First-principles data

At the r2SCAN+D3(BJ) level, SiCl3 [C2/m] shows a mean distance from the Cl site to its first shell of neighbours of 2.030 Å. At the GGA-PBE level, monoclinic Au4 Cl3 N3 [No. 5] shows a mean distance from the Cl site to its first shell of neighbours of 2.601 Å.